Simulation summary

Al2La (space group Fd-3m) was studied in PBEsol + defect scattering theory (remark: not checked against measurements; this defect holds the excess only above a site fraction of about 1e-09 at 400 °C), where its off-stoichiometry residual resistivity coefficient per at.% La excess, for La atoms occupying Al sites at low defect concentration equals 54.0 micro-ohm cm.